At the optB88-vdW//r²SCAN+rVV10 level, the reaction MoO2Cl2 → MoO2Cl* + Cl* at a full inhibitor layer of butanethiol (bound by BuSH + F* → C4H9S* + HF; 4.2 per nm²) on F-terminated amorphous HfO$_2$ (6.7 F nm⁻²) (cell footprint 1.19 nm²) (remark: not checked against measurements; one patch of a glass that a learned potential made; other bonds change too; the slab has a lower form) shows a reaction energy to the adsorbed products, relative to the separated reactants of -0.16 eV.